Simulation summary

## Ti3Pd2 in P4/mmm
r²SCAN results
root-mean-square Fermi velocity: 2.87 10⁵ m/s
plasma frequency along a: 3.72 eV
plasma frequency along b: 3.72 eV
plasma frequency along c: 2.74 eV